With RPBE on r2SCAN geometries, we obtain for the Os_Ti defect in TiC (space group Fm-3m) (remark: not checked against measurements) a defect formation energy of dissolved Os, chemical potentials fixed by bulk Os and bulk Ti of 3.04 eV.